[ωB97X-D3(BJ)] ScCl3 + SiH2 → Sc(SiH2Cl)Cl2 (insertion, gas phase): length of the reacting Sc–Cl bond in the first reactant = 2.27 angstrom, Mayer bond order (MBO) of the reactive Sc–Cl bond in the first reactant = 1.09, Hirshfeld stockholder charge of the first reactant's scandium atom = 0.70 e
[transition-state theory on optB88-vdW//r2SCAN+rVV10] W(110) (clean surface), tetrakis(ethylmethylamido)hafnium adsorbed on a full inhibitor layer of (dimethylamino)trimethylsilane (bound by SiMe3(NMe2) → SiC5H14N* + ½ H2; 2.0 per nm²), 1.48 nm² surface unit cell (remark: not checked against measurements; its electronic state is in doubt; with estimated vibrations): log10 k_des (k_des in s⁻¹) for desorption of the intact molecule at 150 °C = 9.4, log10 k_des (k_des in s⁻¹) for desorption of the intact molecule at 250 °C = 11.5, log10 k_des (k_des in s⁻¹) for desorption of the intact molecule at 350 °C = 12.9
[PBEsol on HSE06 geometries] 4H-SiC [P63mc], carbon interstitial, 4H polytype, charge +1, spin 1/2, about C1 symmetry, nucleus: Si with 4 C at 1.82 to 1.87 Å, 1.82 Å from the atom with the most spin (remark: the isotropic part lacks core polarization): A_iso(²⁹Si) = -31.8 MHz, silicon-29 dipolar hyperfine coupling constant (A∥ − A_iso)/2 = -4.37 MHz
[BEEF-vdW on rescaled rev-vdW-DF2 geometries] one In atom filling a single Mo vacancy 0.6 Å beneath the Si-terminated (110) facet of Mo3Si (remark: the same calculation in rev-vdW-DF2 missed its lab check on pure metals): substitutional incorporation energy (In source: gaseous InH3 minus 3/2 H2, Mo sink: crystalline Mo) = -1.16 eV, energy change on moving the impurity to this site from an equivalent site 4.1 Å below the surface = -2.10 eV
[DFT-r2SCAN] MoN [Pnma], vacancy-mediated migration of cobalt, replacing molybdenum, paired with a molybdenum vacancy, with b < c < a (remark: this method missed its lab check; the perfect host can distort, which makes this less sure): activation energy of diffusion at a fixed vacancy concentration = 2.26 eV
[PBE0-D3(BJ)//ωB97X-D3(BJ)] gas-phase ion-pair formation e⁻ + Si(SiMe3)Cl2 → Si(SiMe3)Cl⁺ + Cl⁻ + e⁻ (remark: not checked against measurements): 0 K thermochemical threshold energy = 7.60 eV
[DFT-r2SCAN] amorphous In-Ga-Zn oxide (In:Ga:Zn = 4:2:3), O atom (neighbours Ga at 1.91 Å (which has 4 O), Zn at 2.00 Å (3 O), In at 2.13 Å (5 O); 2.35 Å from the defect) at an O vacancy holding one H (charge -1; as H on metal; the missing O was bonded to 1 In, 1 Ga and 2 Zn; nearest metals Zn at 1.6 Å, In at 2.0 Å, In at 2.2 Å, Zn at 2.3 Å and Ga at 3.0 Å) (remark: such values missed their lab check; a learned potential made the glass; it may ionize in a larger cell; metals trap two of the electrons, and in HSE06 such forms are almost never as stable as charge +1): C_Q (e²qQ/h) of ¹⁷O = 4.97 MHz, quadrupolar asymmetry parameter ηQ = 0.66
[DFT-r2SCAN] O vacancy next to 2 substitutional N on 2 neighboring O sites, near the interface of amorphous Al2O3 on amorphous In3GaZn2O8, 0.4 Å into the a-In3GaZn2O8 from interface 1 (remark: one site in one model; shallow levels aren't counted; includes a wider rearrangement of the stack): stable charge state q at EF = EV (amorphous In3GaZn2O8) = 4 e, stable charge state with the Fermi level at the conduction band minimum of a-In3GaZn2O8 = 1 e
[LAK on r2SCAN geometries] a-InGaO (In:Ga = 1:2), O atom (neighbours Ga at 1.84 Å (which has 4 O), Ga at 1.93 Å (4 O), Ga at 1.95 Å (4 O); 2.48 Å from the defect) at an O vacancy (charge +1; the missing O was bonded to 1 In and 2 Ga; nearest metals In at 1.9 Å, Ga at 1.9 Å, Ga at 2.3 Å, Ga at 3.1 Å and Ga at 3.7 Å) (remark: a learned potential made the glass; this form is never the stable one in HSE06): s-orbital spin population in the atom's PAW sphere = 0.009 electrons, p-electron spin moment of the atom within its PAW sphere = 0.046 electrons
[transition-state theory on optB88-vdW//r2SCAN+rVV10] Ru(0001) (clean surface), reaction HfCp2Cl2 → C10H9Cl2Hf* + H* (by C-H scission; HfCp2Cl2 = dichlorobis(cyclopentadienyl)hafnium) at a full inhibitor layer of acetic acid (bound by AcOH → C2H3O2* + ½ H2; 7.6 per nm²), less one molecule per cell,, 10 Pa gas pressure, 1.57 nm² cell (remark: not checked against measurements; with estimated vibrations): log10 of the rate constant from the adsorbed state in s⁻¹ at 250 °C = -12.3
[a collision-limit estimate on CCSD(T)//PBE0-D3(BJ)] gas-phase reaction [LaI3]2 → 2 LaI3 (remark: not checked against measurements): upper-limit estimate of log10(k∞ / s⁻¹) at T = 200 °C = -3.7, upper-limit estimate of log10(k∞ / s⁻¹) at T = 300 °C = 0.4, upper-limit estimate of log10(k∞ / s⁻¹) at T = 400 °C = 3.3
[DFT-r2SCAN] HfZrO4 [P-1], Mg on Zr's site, an ordered alloy: Bader charge of the Mg atom in charge state 0 = 1.78 e, Bader charge of the Mg atom in charge state -2 = 1.78 e